Q: What does BEEF-vdW give for a nickel atom occupying a zirconium lattice site (Ni(Zr)) in zircon-type ZrSiO₄ (1/6 substitution)?
A: The substitution energy is 12.40 eV.

Q: What does hybrid DFT (HSE06) give for AlGa7C6 (Pm)?
A: The calculated band gap is 1.31 eV.

Q: What does DFT (r2SCAN) give for Sc₃Al₅Ir₄Co₂Ni₂ (Pm, No. 6)?
A: The density is 9.444 g/cm³, the mean distance to the nearest neighbour is 2.580 Å, the lattice constant a is 7.438 Å, the lattice constant b is 4.293 Å, the lattice constant c is 7.447 Å and the β of the conventional cell is 109.6 °.

Task: estimate the DFT (LDA) result for HfCu₄Al (F4̄3m, No. 216).
Answer: density of states within about 0.4 eV of the Fermi level 0.455 states/eV per atom

Q: What does rev-vdW-DF2 give for a neutral Mg vacancy in MgTiCu4 (F-43m) (24-atom cell, from the pure elements) (remark: doubtful: it includes the strain energy of another functional's geometry)?
A: The formation energy is 1.93 eV.

Q: What does SCAN+rVV10 give for a sheet of TlNbOBr4 (C2) (2 layers)?
A: The ionization potential is 6.93 eV.

Q: What does DFT-PBEsol give for an indium atom occupying a manganese lattice site (In(Mn)) in MnCr₂SnO₆ (R3, No. 146) (1/4 substitution) (remark: doubtful: the moment doesn't fit the electron count, so bands are partly filled on this k-mesh)?
A: The calculated widest gap near the Fermi level is 0.478 eV and the calculated gap between filled and empty levels is 0.000 eV.

Q: What does DFT-PBEsol give for Lu3NiAl3Ge2 (P-62m)?
A: The formation energy is -0.76 eV per atom.

Task: estimate the DFT (r2SCAN) result for RbHgGaF₆ (P312, No. 149).
Answer: lattice constant a 5.710 Å and lattice constant c 5.804 Å

Q: What does DFT-PBEsol give for a (100) film of InAl2P2As (about 8 Å thick (on the ordered crystal's own axes), with Sb for the outermost As)?
A: The mean distance to the nearest neighbour is 2.411 Å, the height between the outermost atoms is 7.198 Å and the distance from a replaced site to the nearest atom of the rest of the film is 2.585 Å.

Task: estimate the DFT-PBEsol result for a neutral Te-on-Se antisite in Cd5Se2Te3 (Imm2) (30-atom cell, from the pure elements).
Answer: formation energy 0.37 eV

Q: What does DFT-PBEsol give for the (100) surface of Mn2CrGeN (I4/mcm) (5.2 Å film)?
A: The surface energy is 2.00 J/m².